When the (202̄1) face of TaIr₇ in P6̄m2, No. 187 is calculated with r²SCAN, the surface energy is 2.8 J/m².
When Pt₂SbTe₃ in P3̄m1, No. 164 is calculated with LDA, the cell volume per atom is 24 Å^3/atom.